Calculated properties

When a sheet of CaPb2Br6 (C2/m) (2 layers) is calculated with sX-LDA, the theoretical band gap is 3.76 eV. We ran LDA on the (001) surface of Ca3Cu4Ga4 (I-43m) (11.1 Å film) and found that its theoretical band gap is 0.00 eV. We ran HISS on NaMgCuF6(11-20) surface (P312) (thickness t = 7.7 Å) (remark: doubtful: the run may have ended in a false, metastable or unconverged electronic or spin state) and found that its theoretical band gap is 3.59 eV. When the (010) surface of SnSi3CGe3 (Amm2) (12.3 Å film) is calculated with HSE06, the theoretical band gap is 0.00 eV.